Computed values

| Crystal | Symmetry | System | Method | ΔV/V [%] |
|---|---|---|---|---|
| CoRuSi2 | P4/mmm | P = 9 GPa | DFT (PBEsol) | -3.257 |
| Pb3CuZr5 | P6_3/mcm | P = 1 GPa | DFT (PBE) | -0.954 |
| Al2GaBN4 | P3m1 | P = 12 GPa | DFT (PBEsol) | -4.868 |
| ZrSc2PbO6 | R32 | P = 16 GPa | DFT (PBEsol) | -8.920 |
| Cu2La | P6/mmm | P = 6 GPa | DFT (PBEsol) | -7.091 |
| Cs2AgGaCl6 | P4/mmm | at 2 GPa | DFT (PBEsol) | -5.517 |
| VTiHfN3 | P3m1 | P = 4 GPa | DFT (r2SCAN) | -1.385 |
| Pb2Si3C3Sn2 | R3m | P = 12 GPa | DFT (LDA) | -10.65 |